Calculations on Ti4BNS2 in No. 164 with PBE (remark: doubtful: it includes the strain energy of another functional's geometry) yield an E$_f$ of -1.34 eV per atom. Calculations on ZrTaSi2 in Cmmm with PBEsol (remark: doubtful: it includes the strain energy of another functional's geometry) yield an E$_f$ of -0.45 eV per atom. With PBE+D3(BJ), we obtain for TaNbS$_3$Se in P3m1, No. 156 an E$_f$ of -1.08 eV per atom. With r2SCAN+D3(BJ), we obtain for In$_2$TeSe in R3m, No. 160 (remark: doubtful: it includes the strain energy of another functional's geometry) an E$_f$ of -0.54 eV per atom. With PBEsol, we obtain for Al$_2$GeO$_5$ in Pnma, No. 62 an E$_f$ of -2.56 eV per atom. With r2SCAN, we obtain for Sc$_3$HfIr$_8$ in R3m, No. 160 an E$_f$ of -0.79 eV per atom. Calculations on TiWAlC in P-6m2 (P-6m2 order with 0% unlike pairs) with r2SCAN (remark: doubtful: it includes the strain energy of another functional's geometry) yield an E$_f$ of -0.42 eV per atom. Calculations on GaAlBi$_2$ in P3m1, No. 156 with r2SCAN yield an E$_f$ of 0.00 eV per atom. Calculations on ZrSiO$_4$ in Cmmm, No. 65 with LDA yield an E$_f$ of -3.25 eV per atom. In the lab, ZrSiO4 (zircon, I41/amd) shows a formation enthalpy of -2033.4 kJ/mol (298 K). Calculations on Li2NbTaO6 in R-3 with WC (remark: doubtful: it includes the strain energy of another functional's geometry) yield an E$_f$ of -2.67 eV per atom. Calculations on Ge$_5$SiN$_8$ in I$\bar{4}$, No. 82 with optB88-vdW (remark: doubtful: it includes the strain energy of another functional's geometry) yield an E$_f$ of -0.21 eV per atom. With LDA, we obtain for In4TeSeS2 in P3m1 an E$_f$ of -0.46 eV per atom.